TiNiGe2 in Pmn21 / DFT (PBEsol) / lattice constant a: 3.868 Å / lattice constant b: 5.769 Å / lattice constant c: 5.130 Å / density: 7.306 g/cm³ / mean distance to the nearest neighbour: 2.440 Å / shortest distance between two atoms: 2.401 Å
Ta2Mo3C5 in P-6m2, substitutional oxygen impurity at the carbon site (OC) (site 3 of 3), 6.67% O / DFT (PBEsol) / lattice constant a: 2.936 Å / lattice constant c: 14.20 Å / mean distance from the doped site to its 6 nearest neighbours: 2.225 Å / change in volume per atom: -0.100 %
rock salt PbTe in Fm-3m / DFT (r2SCAN) / lattice constant a: 6.536 Å / density: 7.965 g/cm³ / mean distance to the nearest neighbour: 3.268 Å / mean distance from Te to its 6 nearest neighbours: 3.268 Å; vs experimental value: a = 6.462 Å (cubic, 299 K), density 8.25 g/cm³ (NaCl structure)
MnSe in R-3m, substitutional iodine impurity at the selenium site (ISe), 1 in 14 / DFT (PBEsol) / lattice constant a: 3.755 Å / lattice constant c: 9.223 Å / mean distance from the doped site to its 6 nearest neighbours: 2.944 Å / change in volume per atom: 0.990 %